1. reaction MoCp(CO)2(NO)(g) + 1/9 NH3(g) → Mo(s) + 5/6 CpH(g) + 17/6 CO(g) + 5/9 N2(g) + 1/6 H2O(g): rev-vdW-DF2 (remark: this method missed its lab check, putting depositions too far uphill) electronic contribution to the reaction energy 1.96 eV, ΔG<sub>rxn</sub> (200 °C, each gas at 1 bar) -0.59 eV, ΔG<sub>rxn</sub> (300 °C, each gas at 1 bar) -1.07 eV, ΔG<sub>rxn</sub> (400 °C, each gas at 1 bar) -1.55 eV
2. reaction 5 MoF5(g) + 34/3 SiH3CH3(g) → Mo5Si3(s) + 25/3 SiF3CH3(g) + 31/2 H2(g) + 3 CH4(g): optB88-vdW//rev-vdW-DF2 (remark: this method missed its lab check, putting depositions too far uphill) electronic contribution to the reaction energy -34.12 eV, ΔG<sub>rxn</sub> (200 °C, each gas at 1 bar) -38.07 eV, ΔG<sub>rxn</sub> (300 °C, each gas at 1 bar) -38.85 eV, ΔG<sub>rxn</sub> (400 °C, each gas at 1 bar) -39.66 eV
3. reaction Ru(dmbd)(CO)3(g) + Al(CH3)3(g) → RuAl(s) + 9/4 CHCCCH(g) + 3 CO(g) + 29/4 H2(g), dmbd: 2,3-dimethylbutadiene: rev-vdW-DF2 (remark: this method missed its lab check, putting depositions too far uphill) electronic contribution to the reaction energy 13.71 eV, ΔG<sub>rxn</sub> (200 °C, each gas at 1 bar) 5.45 eV, ΔG<sub>rxn</sub> (300 °C, each gas at 1 bar) 4.08 eV, ΔG<sub>rxn</sub> (400 °C, each gas at 1 bar) 2.70 eV
4. reaction W((CH3)3CN)2(N(CH3)2)2(g) + BH3(g) → W(s) + BH2N(CH3)2(g) + HN(CH3)2(g) + 3 C2H4(g) + 2 HCN(g) + 2 H2(g): RPBE//rev-vdW-DF2 (remark: this method missed its lab check, putting depositions too far uphill) electronic contribution to the reaction energy 3.98 eV, ΔG<sub>rxn</sub> (200 °C, each gas at 1 bar) -1.72 eV, ΔG<sub>rxn</sub> (300 °C, each gas at 1 bar) -2.76 eV, ΔG<sub>rxn</sub> (400 °C, each gas at 1 bar) -3.79 eV